Q: What does DFT-r2SCAN give for a freestanding (0001) thin film (t = 0.46 nm) of titanium [#194] (2-monolayer film, J ∥ [11-20], 300 K) (remark: not checked against measurements; magnetic here, unlike the bulk, perhaps spuriously)?
A: The ballistic Landauer conductance per width is 2.52 G₀/nm, the ballistic conductance normalised to cross-sectional area is 0.421 ×10¹⁵ S/m², the Sharvin conductance per unit area relative to the bulk value is 0.689, the (σ/τ)/(σ/τ)_bulk at equal constant τ is 0.651 and the fraction of the ballistic conductance carried by the more conductive spin channel is 50 %.

Task: estimate the r²SCAN+rVV10 result for one adsorbed Cu atom at a B-type step (triangular microfacet) of Cu(111) with an alternating Cu–Sb step edge (remark: this method missed its lab check on barriers; the adatom is metastable, as it's lower once it enters or rearranges the surface; it may sink or react before it hops; the added element's arrangement is assumed).
Answer: downhill hopping barrier across the step, from the upper edge 1.014 eV and Ehrlich–Schwoebel barrier for hopping (step-descent saddle energy minus terrace saddle energy) 0.920 eV

Task: estimate the HSE06 on r²SCAN+rVV10 geometries result for t-phase ZrO2 (P42/nmc) with 6.25% Ca (cation-site basis) and 3.12% compensating O vacancies (O-site basis) (-2% biaxial strain relative to the polar phase's (111) plane, lowest-energy orientation for this phase, one Zr30Ca2O62 SQS cell) (remark: the same calculation in r2SCAN+rVV10 missed its lab check; the tetragonal cell is distorted, and is tetragonal only on average).
Answer: energy relative to the antipolar Pbca film -28.8 meV per formula unit

Task: estimate the optB86b-vdW on r²SCAN geometries result for Fe solute in silver [#225] (remark: the same calculation in r2SCAN missed its lab check on differences between solutes).
Answer: equilibrium activation enthalpy of vacancy-assisted diffusion, with its most stable site as the zero of energy 1.72 eV

Q: What does PBEsol on HSE06 geometries give for Ni on C's site in C [Fd-3m] (charge -1, spin 3/2, about Td symmetry, nucleus: Ni with 4 C at 1.77 Å, part of the defect and with the most spin) (remark: transition-metal guests' couplings missed their lab check; much of the isotropic part may be the PAW potential's error; the orbital term is left out, and may be large)?
A: The Fermi contact term for ⁶¹Ni is 15.8 MHz.

Task: estimate the PBEsol on HSE06 geometries result for a pair made of gallium-site iron and gallium-site indium in monoclinic gallium oxide (charge +1, spin 2, on the Ga site with 6 O at a mean 2.00 Å and the Ga site with 6 O at a mean 2.00 Å, about C1 symmetry, nucleus: In with 6 O at 2.06 to 2.21 Å, part of the defect, 3.12 Å from the atom with the most spin) (remark: the ground state is unsure; the isotropic part lacks core polarization).
Answer: indium-115 isotropic HFC constant 19.9 MHz and b(¹¹⁵In) (A∥ = a + 2b) 1.40 MHz

Q: What does r²SCAN+rVV10//rev-vdW-DF2 give for the reaction AlCl3* + CuI* → AlCl3I* + Cu* on Al/Cu-terminated θ-CuAl2(101) (remark: the same calculation in rev-vdW-DF2 missed its lab check; only an estimate, as no saddle converged; further bonds break past the saddle)?
A: The energy barrier measured from the isolated adsorbed reactants is 1.01 eV.

Q: What does DFT-HSE06 give for a pair made of silicon-site aluminum and silicon-site boron in low quartz (silica) (lowest formation energy configuration for each q) (remark: the pair may not be bound; not checked against measurements)?
A: The (2−/−) charge transition level above the VBM is 3.62 eV.

Q: What does HISS give for an H interstitial near the interface of fully strained In0.5Ga0.5As on InP(001) (1.1 Å into the InP from interface 1, bonded to 1 P at charge +1, bonded to 2 In at charge -1, Fermi level at the VBM of In0.5Ga0.5As, against H2 molecules) (remark: one site in one model; its depth differs with its charge; not checked against measurements)?
A: The E_form(q = +1) is 0.39 eV.

Q: What does DD-r²SCAN give for boron-site titanium in cubic boron arsenide (total spin moment of 1 μB in the 0 charge state and 2 μB in the -1 charge state)?
A: The (−/0) charge transition level above the VBM is 1.32 eV and the (−/0) charge transition level below the CBM is 0.56 eV.

Q: What does optB86b-vdW on r²SCAN geometries give for interstitial Ga in Ti2AlN [P63/mmc] (remark: not checked against measurements)?
A: The Ga defect formation energy (reference: elemental bulk Ga) is 1.63 eV.

Task: estimate the r²SCAN on HSE06 geometries result for a pair made of silicon-site aluminum and oxygen-site nitrogen in hafnium silicate [#141] (+3 charge state, S = 1/2, symmetry close to C1).
Answer: total net spin on aluminum atoms 0.00 electrons, total net spin on hafnium atoms 0.03 electrons, total net spin on nitrogen atoms 0.70 electrons, total net spin on oxygen atoms 0.27 electrons and total net spin on silicon atoms 0.00 electrons

Q: What does rev-vdW-DF2 give for HCHO adsorbed on Ru(0001) precovered with 1.3 dmpd per nm² (1.59 nm² cell, dmpd: 2,4-dimethylpentadienyl) (remark: this method missed its lab check on clean surfaces)?
A: The chemisorption or physisorption energy (negative if bound) is -1.49 eV.

Q: What does r²SCAN+rVV10 give for Ge(100)-(2×1)-Cl with Cl–Ge–Ge–Cl dimers, after uptake of 1.6 O per nm² (lateral cell area of 1.28 nm²) (remark: a rebuilt layer, which a real surface needn't reach; from a provisional projection)?
A: The ICOHP(O-Ge), mean for added O bonded to 2 Ge is -7.30 eV and the mean ICOBI per O–Ge bond, added O with 2 Ge neighbors is 0.79.

Q: What does r²SCAN+rVV10 on r²SCAN geometries give for the recoil ejection of Cl from the surface of HCl-modified a-HfO2 (0.8 HCl per nm² added to the bare surface) (chlorine at the very top of the slab, attached through 1 Cl–Hf bond, recoiling perpendicularly outward, 0 K, 1.19 nm² cell) (remark: not checked against measurements; a learned potential made the glass)?
A: The neutral Cl removal energy at frozen geometry is 5.59 eV.

Task: estimate the r²SCAN with spin–orbit coupling result for CaCuSn [Imm2] (r2SCAN structure, axes a < c < b).
Answer: ⟨vF⟩ 5.36 ×10⁵ m/s

Task: estimate the r²SCAN ΔSCF on r²SCAN+rVV10 geometries result for an O atom (bonded to 3 Ir of the surface) of the adsorbed product of the step OMe* → O* + CH3* (earlier: OMe is adsorbed alone) on bare Ir(111) (coverage 0.98 per nm²) (remark: not checked against measurements; the product may have lower forms).
Answer: core-level O 1s binding-energy shift (relative to O bonded to H and C in gaseous MeOH, after adding the adsorbate-free surface's work function) -3.43 eV, initial-state part of the O 1s shift (relative to O bonded to H and C in gaseous MeOH, after adding the adsorbate-free surface's work function) 2.49 eV and final-state (screening) part of the O 1s shift (relative to O bonded to H and C in gaseous MeOH, after adding the adsorbate-free surface's work function) -5.92 eV

Q: What does DFT-r2SCAN give for an O atom (bonded to 1 In and 3 Ga; 2.92 Å from the defect) at an O vacancy (charge 0; the missing O was bonded to 1 In, 1 Ga and 2 Zn; nearest metals Ga at 1.3 Å, Zn at 1.8 Å, Zn at 1.9 Å, In at 2.4 Å and In at 3.3 Å) in In-Ga-Zn oxide (amorphous, 2:3:1 metal atomic ratio) (remark: such values missed their lab check; a learned potential made the glass)?
A: The ¹⁷O quadrupolar coupling constant C_Q is -2.51 MHz and the quadrupole asymmetry parameter η is 0.83.

Q: What does r²SCAN molecular dynamics give for the recoil ejection of SiF from the surface of hydrogen-terminated silicon (110) surface (one H per topmost atom) after replacing 7.2 hydrogen atoms per square nanometer with fluorine (individual trajectory after a 8.874 eV surface-normal kick toward the vacuum on SiF as a whole, linked to the slab by 3 Si–Si bonds, its Si located 1.33 Å below the uppermost atom, 1.25 nm² cell at 0 K)?
A: The kinetic energy of the SiF centre-of-mass motion normal to the surface after 8.79 fs is 7.97 eV, the kinetic energy of the SiF centre-of-mass motion normal to the surface after 17.79 fs is 6.24 eV, the kinetic energy of the SiF centre-of-mass motion normal to the surface after 29.79 fs is 4.15 eV, the kinetic energy of the SiF centre-of-mass motion normal to the surface after 41.79 fs is 2.79 eV, the kinetic energy of the SiF centre-of-mass motion normal to the surface after 59.79 fs is 1.60 eV and the kinetic energy of the SiF centre-of-mass motion normal to the surface after 82.29 fs is 0.78 eV.

Task: estimate the r²SCAN+rVV10 result for antipolar orthorhombic (Pbca) ZrO2 with Ba on 3.12% of the cation sites and Mo on 3.12% of the cation sites (stress-free, one quasi-random Zr30BaMoO64 cell).
Answer: average Bader charge of Ba 1.54 e, average Bader charge of Zr 2.69 e, average Bader charge of Mo 2.85 e and average Bader charge of O -1.33 e

Task: estimate the B3LYP-D4/C-PCM with 12 explicit outer waters result for Ti(C3H2O4)(H2O)4⁺ (aq) (octahedral, doublet, ligand bound by 2 carboxyl O; ligand, in any protonation state: malonate).
Answer: mean coordination bond length ⟨Ti–O(carboxyl)⟩ 2.009 Å, average Ti–Ow bond distance 2.079 Å, nHB donated to outer-shell waters 8 and no. of H-bonds accepted from outer H₂O 3

Task: estimate the RPBE//rev-vdW-DF2 result for the reaction Zr(CH3)2Cp2* + H* → Zr(CH3)Cp2* + CH4* on Si-terminated ZrSi2(021) (axes c < a < b) (remark: this method puts whole depositions too far uphill).
Answer: energy change of the surface reaction, each species adsorbed on its own -0.18 eV

Task: estimate the HSE06 ΔSCF on r²SCAN+rVV10 geometries result for a surface Si atom (bonded to 3 N, and to Si of the adsorbate; 0.1 Å below the adsorbate-free surface's top heavy atom) beside the adsorbed product of the step SiCl3* → SiCl2* + Cl* (earlier: Si2Cl6 dissociates at its bond to SiCl3; SiCl3 = trichlorosilyl) on bare (0001) β-Si3N4 (coverage = 0.67/nm2) (remark: its lab check passed, but had no case like this; the surface is metastable, as it has a lower form; the product may have lower forms).
Answer: Si 2p3/2 core-level binding energy (CLBE, from the surface's pre-adsorption vacuum level, aligned to one measured peak) 107.15 eV and Si 2p3/2 BE shift from the substrate signal 0.34 eV

Task: estimate the RPBE//rev-vdW-DF2 result for the Si3H8* → SiH3SiH2* + SiH3* step on a mixed Co/Si-terminated CoSi(100) slab carrying 8.5 co-adsorbed Cl per nm² (simulation cell of 1.17 nm² in the surface plane) (remark: the surface itself rearranges; no saddle, and the path may rise further; the top lies below the separated reactants or products).
Answer: highest energy on the proposed pathway, relative to the vapour-phase reactant 3.05 eV